| crystal | space group | theory | N<sub>v</sub> at 300 K [per cm³] | energy offset ΔE to the next same-spin valence band [eV] | ΔE to VB top of opposite spin [eV] |
|---|---|---|---|---|---|
| Ca2MgCr2O8·2H2O | P-1 | r2SCAN+U | 4e+20 | 0.00 | 2.18 |
| Sr2GdNbO6 | P21/c | r²SCAN | 1.9e+20 | 0.00 | 0.22 |